Simulation summary

## Al$_2$MgGeN$_4$ (I-42m)
DFT (r2SCAN) results
formation enthalpy: -1.15 eV/atom

## VAl$_2$Te$_4$ (P-3m1)
r²SCAN+rVV10 results
theoretical band gap E$_g$: 0.60 eV

## In$_2$Zr$_3$N$_2$ (P-3m1)
DFT (r2SCAN) results
net spin moment: 0.00 μB/atom

## Rb$_5$Mn$_2$O$_{12}$ (C2/m)
DFT (r2SCAN) results
mass density: 3.49 g/cm^3
ΔE vs. competing phases: 27 meV/atom
cohesive energy (E$_{coh}$): 3.80 eV/atom
electronic density of states at the Fermi level N(E$_F$): 0.45 per eV per atom